Calculated properties

Calculations on ScP (Fm-3m) (on the lattice of ScAs) with DFT (r2SCAN) yield a mean nearest-neighbour distance of 2.740 angstrom and an average P-site bond length (6 nearest neighbors) of 2.740 angstrom.
Calculations on MgSn2CdS4 (Cmmm, #65) with DFT (r2SCAN) yield a mean atomic volume of 21.8 Å3/atom.